{"compound": "Pd₈Sn₂S", "space_group": "Immm", "method": "r²SCAN", "absorptive part ε_2 of the interband dielectric function averaged from 800 to 2500 nm": 32}